Computed values

## HfTaNb2N4 [P3m1], (11-20) surface, 4.5 Å film
GGA-PBEsol results
density of states within about 0.2 eV of the Fermi level: 0.723 states/eV per atom

## sodium lithium indium antimonide (Na₂Li₄InSb) [R3̄m, #166]
MACE-MPA-0 (machine-learned potential) results
volume: 21.0 Å³/atom